## CsTlCl3 (Fm-3m)
HSE06@PBE results
calculated direct gap Eg,dir: 2.345 eV